Calculated properties

- Ge3AsP2 [C2/m], sheet, 2 layers: sX-LDA E_vac − E_VBM 5.47 eV
- Hf2TiSe6, neutral hafnium-on-titanium antisite defect in a sheet, 36 atoms/cell: HISS E_vac − E_VBM 6.29 eV
- orthorhombic HfNAt [Pmmn], atomically thin sheet, layer number N = 1: HSE06+D3 E_vac − E_VBM 5.59 eV
- monoclinic In3SbS6 [P21/m], (010) surface plane, film thickness 7.7 Å: r²SCAN E_vac − E_VBM 6.46 eV
- trigonal Mg2CdHgTe4 [P3m1], (11-20) surface plane, film thickness 9.2 Å: vdW-DF2 E_vac − E_VBM 5.50 eV
- tetragonal CaAgF4 [I41/a], (110) surface plane, film thickness 8.1 Å: OFR2 E_vac − E_VBM 7.34 eV
- monoclinic PdTe5 [P2/m], (100) surface plane, film thickness 5.1 Å: r²SCAN E_vac − E_VBM 5.11 eV
- FrTlCl3, (110) thin film, roughly 8 Å in thickness, outermost Cl sites occupied by F: HSEsol E_vac − E_VBM 6.66 eV